DFT results

Within ωB97M-V/SMD//B3LYP-D4, the third transition state in the aqueous cleavage of the Si-C bond of Si(OH)2F-CH2SiH3 (a cluster model of SiC or SiCO) by two HF (3 further explicit waters, etchant at 1 mol/L, its parts already together, associative path; at this point: Si-C breaks and H transfer) is found to have a Wiberg index of the scissile Si–C bond to the leaving group of 0.37, an intrinsic atomic orbital (IAO) charge on the Si center of 1.94 e and a leaving-carbon IAO charge of -1.12 e.
the transition state in the aqueous cleavage of the Si-C bond of Si(OH)2-CH2 in the ring Si(OH)2CH2(SiH2CH2) (a cluster model of SiC or SiCO) by water (3 further explicit waters, in pure water, direct path with no adduct; at this point: Si-O forms, Si-C breaks and 4 H transfers) was studied in ωB97M-V/SMD//B3LYP-D4, where its Wiberg index of the scissile Si–C bond to the leaving group equals 0.19, its intrinsic atomic orbital (IAO) charge on the Si center equals 1.77 e, its leaving-carbon IAO charge equals -1.25 e and its Wiberg bond index (WBI) for the incipient Si–O bond equals 0.64.
the intermediate in the aqueous cleavage of the Si-C bond of SiF3-CH2SiH3 (a cluster model of SiC or SiCO) by OH⁻ with N(CH3)4⁺ (3 further explicit waters, etchant at 1 mol/L, its parts already together, associative path; at this point: adduct) was studied in ωB97M-V/SMD//B3LYP-D4, where its Wiberg index of the scissile Si–C bond to the leaving group equals 0.74, its intrinsic atomic orbital (IAO) charge on the Si center equals 1.90 e, its leaving-carbon IAO charge equals -1.12 e and its bond order (Wiberg) of the new Si–O linkage equals 0.70.
the aqueous-phase intermediate of Si-C bond breaking in cluster Si(OH)3-CH3 (low-k organosilicate model) by anionic HF2⁻ (2 further explicit waters, etchant at 1 mol/L, associative path; at this point: adduct) was studied in ωB97M-V/SMD//B3LYP-D4, where its Wiberg index of the scissile Si–C bond to the leaving group equals 0.77, its intrinsic atomic orbital (IAO) charge on the Si center equals 1.82 e, its leaving-carbon IAO charge equals -0.93 e and its bond order (Wiberg) of the new Si–F linkage equals 0.46.
the first intermediate in the aqueous oxidation of the Si-C bond of SiF3-CH2SiH3 (a cluster model of SiC or SiCO) by HO2⁻ (3 further explicit waters, etchant at 1 mol/L, multistep oxidation; at this point: adduct) was studied in ωB97M-V/SMD//B3LYP-D4, where its Wiberg index of the scissile Si–C bond to the leaving group equals 0.74, its intrinsic atomic orbital (IAO) charge on the Si center equals 1.91 e, its leaving-carbon IAO charge equals -1.12 e and its bond order (Wiberg) of the new Si–O linkage equals 0.52.
the first transition state in the aqueous cleavage of the Si-C bond of Si(OH)3-C6H5 (a cluster model of a low-k film, as made or after a plasma) by HF2⁻ (3 further explicit waters, etchant at 1 mol/L, associative path; at this point: Si-F forms) was studied in ωB97M-V/SMD//B3LYP-D4, where its Wiberg index of the scissile Si–C bond to the leaving group equals 0.74, its intrinsic atomic orbital (IAO) charge on the Si center equals 1.81 e, its leaving-carbon IAO charge equals -0.43 e and its Wiberg bond index (WBI) for the incipient Si–F bond equals 0.19.
the second transition state in the aqueous cleavage of the Si-C bond of SiF3-C6H5 (a cluster model of a low-k film, as made or after a plasma) by water (3 further explicit waters, in pure water, associative path; at this point: Si-C breaks and 3 H transfers) was studied in ωB97M-V/SMD//B3LYP-D4, where its Wiberg index of the scissile Si–C bond to the leaving group equals 0.55, its intrinsic atomic orbital (IAO) charge on the Si center equals 1.95 e and its leaving-carbon IAO charge equals -0.54 e.
Within ωB97M-V/SMD//B3LYP-D4, the second intermediate in the aqueous cleavage of the Si-C bond of SiF3-CH2Cl (a cluster model of a low-k film, as made or after a plasma) by HF2⁻ (3 further explicit waters, etchant at 1 mol/L, associative path; at this point: adduct) is found to have a Wiberg index of the scissile Si–C bond to the leaving group of 0.65, an intrinsic atomic orbital (IAO) charge on the Si center of 1.91 e and a leaving-carbon IAO charge of -0.68 e.
Within ωB97M-V/SMD//B3LYP-D4, the aqueous first transition state of Si-C bond cleavage by anionic NH2O⁻ in Si(OH)2F-CH3, an OSG low-k cluster model (3 further explicit waters, etchant at 1 mol/L, associative path; at this point: Si-O forms) is found to have a Wiberg index of the scissile Si–C bond to the leaving group of 0.78, an intrinsic atomic orbital (IAO) charge on the Si center of 1.86 e, a leaving-carbon IAO charge of -0.95 e and a Wiberg bond index (WBI) for the incipient Si–O bond of 0.12.